Calculated properties

Task: estimate the r2SCAN+rVV10 result for intermetallic FePt2Ni (P4/mmm).
Answer: net spin moment 1.28 μB/atom

Task: estimate the r2SCAN result for zinc chromium fluoride (ZnCrF6) (R-3).
Answer: net spin moment 0.25 μB/atom

Q: What does PBEsol+SOC give for intermetallic CoNiAgCu (Pmm2)?
A: The net spin moment is 0.53 μB/atom.

Q: What does PBEsol give for intermetallic Zr2VAl3 (R-3m) (under uniaxial strain of -1.2% in the [0001] direction)?
A: The net spin moment is 0.00 μB/atom.

Task: estimate the HSE06 result for GdOSi (C2/m) (under uniaxial strain of -1% in the [11-20] direction).
Answer: net spin moment 0.00 μB/atom

Task: estimate the optB86b-vdW result for intermetallic MnPt2 (Immm) (remark: not the ground state).
Answer: net spin moment 1.21 μB/atom

Q: What does LDA give for barium chromium niobium oxide (Ba2CrNbO6) (Fm-3m) (remark: not the ground state)?
A: The net spin moment is 0.30 μB/atom.

Q: What does PBEsol give for intermetallic MnRh2Al3 (P4/mmm)?
A: The net spin moment is 0.27 μB/atom.